Compound & Space group & Case & Theory & Result \\
\hline
GeSc$_{2}$Se$_{2}$Te$_{2}$ & P1 & - & DFT (PBEsol) & energy difference ΔE with respect to the Imm2 ordered configuration 28.73 meV per atom \\
TaSnSe$_{4}$ & - & two-dimensional crystal & DFT (PBEsol) & lattice parameter a 3.614 Å; lattice parameter b 6.717 Å; mean nearest-neighbour distance 2.607 Å; z$_{max}$ − z$_{min}$ of the atomic positions 3.123 Å \\